Computed values

| compound | system | method | remark | activation energy from the adsorbed state [eV] | effective barrier (largest energy rise from an earlier to a later state along the pathway, including desorption) [eV] |
|---|---|---|---|---|---|
| (101)-oriented α-cristobalite SiO₂ with 4.9 single surface silanol groups per square nanometer | etch step (*O)SiF3 + HCl(g) + H2O(g) → *OH + H2O(g) + SiClF3(g) (HCl breaking the last Si-O back bond, with H2O as the proton's relay; once the site has reacted with 2 HF), simulation cell of 1.63 nm² | RPBE//r2SCAN+rVV10 | r2SCAN+rVV10 missed its lab check on barriers; a higher saddle may lie on the way; a proton is already shared or passed in the adsorbed state; the saddle covers only a later part of the step; the saddle may be that of another motion | 1.40 | 1.40 |